1. single H atom bound to the Ni/Si-terminated NiSi(111) slab already bearing 6.9 Cl adatoms per nm², lateral cell area: 1.16 nm²: rev-vdW-DF2 (remark: the layer rearranges into a higher form than its reference, and a lower one may exist) net atoms-in-molecules (AIM) charge of the adsorbate -0.59 e, adsorption-induced work function shift Δφ -0.04 eV, wavenumber of the stiffest harmonic adsorbate mode 2020 cm⁻¹